DFT results

With r2SCAN+rVV10, we obtain for a free-standing (001) film of 8 cation layers cut from polar orthorhombic (Pca21) ZrO2 (polar axis c, with 2 H2O taken up on each face and 1 × (H⁺ taken off on the positive face and H⁺ added on the negative face) per 27 Å² cell) (remark: not checked against measurements) an effective coordination number CN_eff for cation plane 7, starting from the surface with positive polarization charge of 6.7 and an effective coordination number CN_eff for cation plane 8, starting from the surface with positive polarization charge of 6.7.